Computed values

[rev-vdW-DF2] reaction Rh(EtCp)(cod)* → Rh(cyclo[CCH2CH2CHCHCH2CH2CH])(EtCp)* + H* on Rh(100), cod: 1,5-cyclooctadiene (remark: this method missed its lab check; the path may rise further; only an estimate, as no saddle converged; further bonds break past the saddle): energy of the transition state relative to the gas-phase reactant = -1.85 eV
[r2SCAN+rVV10//rev-vdW-DF2] elementary step IrCl(CO)3* → IrCl(CO)2* + CO* over Ir(111) in the presence of 3.9 preadsorbed C2H5 species per nm², supercell area of 1.03 nm² (remark: the same calculation in rev-vdW-DF2 missed its lab check on clean surfaces' barriers; the layer rearranges into a higher form than its reference, and a lower one may exist): energy of the transition state relative to the gas-phase reactant = -3.04 eV, energy of the transition state less that on the clean surface, both relative to the gas = 0.89 eV
[r2SCAN+rVV10//rev-vdW-DF2] H loss from SiH3N(CH3)2* to give SiH2N(CH3)2* and H* on the Si-terminated (112) facet of tetragonal-phase WSi2 already carrying 14.5 F adatoms per nm², supercell area of 1.24 nm² (remark: the same calculation in rev-vdW-DF2 missed its lab check on clean surfaces' barriers; the layer has a lower arrangement that the search missed; the surface itself rearranges; the layer rearranges into a higher form than its reference, and a lower one may exist; may include a further rebuilding of the surface; any barrier to entering the layer is left out): energy of the transition state relative to the gas-phase reactant = -0.09 eV
[rev-vdW-DF2] reaction Ru(hfac)2(CO)2* → Ru(hfac)2(CO)* + CO* on Ru(0001) precovered with 5.0 O per nm², 1.59 nm² cell, hfac: hexafluoroacetylacetonate (remark: this method missed its lab check on clean surfaces' barriers; any barrier to entering the layer is left out): energy of the transition state relative to the gas-phase reactant = -2.13 eV
[RPBE//rev-vdW-DF2] elementary step HCOOH* → HCO* + OH* over Mo(110) in the presence of 2.9 preadsorbed (CH3)3CN species per nm², supercell area of 1.75 nm² (remark: any barrier to entering the layer is left out): energy of the transition state relative to the gas-phase reactant = 0.50 eV
[RPBE//rev-vdW-DF2] reaction Ti(N(CH3)2)2Cl2* → Ti(CH3NCH2)(N(CH3)2)Cl2* + H* on Si-terminated C54-TiSi2(111) precovered with 13.9 H per nm², supercell area of 1.36 nm² (remark: the surface itself rearranges; may include a further rebuilding of the surface): energy of the transition state relative to the gas-phase reactant = 1.98 eV
[RPBE//rev-vdW-DF2] elementary step SiHCl3(ads) → SiHCl2(ads) + Cl(ads) on CO-precovered (5.7 nm⁻²) δ-Ni2Si(100) with Ni termination, indexed in the b < a < c setting, supercell area of 1.05 nm² (remark: the saddle has no imaginary mode on a rigid slab; the layer rearranges into a higher form than its reference, and a lower one may exist; the barrier may be too low, as DFT didn't follow the whole path): energy of the transition state relative to the gas-phase reactant = 1.49 eV, energy of the transition state less that on the clean surface, both relative to the gas = 1.81 eV
[optB88-vdW//rev-vdW-DF2] MoO2Br2(ads) → MoOBr2(ads) + O(ads) on Si-terminated Mo3Si(110), CH3-precovered at 7.4 nm⁻², supercell area of 1.35 nm² (remark: the same calculation in rev-vdW-DF2 missed its lab check on clean surfaces' barriers; the layer has a lower arrangement that the search missed; the layer rearranges into a higher form than its reference, and a lower one may exist): energy of the transition state relative to the gas-phase reactant = -0.49 eV, energy of the transition state less that on the clean surface, both relative to the gas = 2.09 eV
[optB88-vdW//rev-vdW-DF2] reaction Co(tmeda)Cl2* → CoCl2* + tmeda* on Si-terminated CoSi2(111) precovered with 8.1 H per nm², 1.49 nm² cell, tmeda: tetramethylethylenediamine (remark: the same calculation in rev-vdW-DF2 missed its lab check on clean surfaces' barriers; the layer has a lower arrangement that the search missed): energy of the transition state relative to the gas-phase reactant = -2.04 eV
[optB88-vdW//rev-vdW-DF2] decomposition of SiH3Cl* to SiH2Cl* + H* over silicon-terminated NbSi2(10-12) with preadsorbed fluorine (16.3 atoms/nm²), supercell area of 1.53 nm² (remark: the same calculation in rev-vdW-DF2 missed its lab check on clean surfaces' barriers; the layer has a lower arrangement that the search missed; the surface itself rearranges; the layer rearranges into a lower form than its reference; may include a further rebuilding of the surface; only an estimate, as no saddle converged): energy of the transition state relative to the gas-phase reactant = 0.91 eV, energy of the transition state less that on the clean surface, both relative to the gas = 1.72 eV
[optB88-vdW//rev-vdW-DF2] the reaction Co(CO)3(NO)* → Co(CO)3* + NO* on Co/Si-terminated CoSi(100) precovered with 12.8 H per nm², 1.17 nm² cell (remark: the same calculation in rev-vdW-DF2 missed its lab check on clean surfaces' barriers; the layer rearranges into a higher form than its reference, and a lower one may exist; only an estimate, as no saddle converged; further bonds break past the saddle): energy of the transition state relative to the gas-phase reactant = 0.09 eV
[r2SCAN+rVV10//rev-vdW-DF2] reaction Al(CH3)3* → Al(CH3)2* + CH3* on Al-terminated γ-TiAl(110) precovered with 6.6 I per nm², supercell area of 1.37 nm² (remark: the same calculation in rev-vdW-DF2 missed its lab check on clean surfaces' barriers; the saddle has no imaginary mode on a rigid slab; the surface itself rearranges; the layer rearranges into a higher form than its reference, and a lower one may exist; may include a further rebuilding of the surface; getting through the layer probably has a higher barrier; the slab's lower magnetic state isn't used): energy of the transition state relative to the gas-phase reactant = 0.91 eV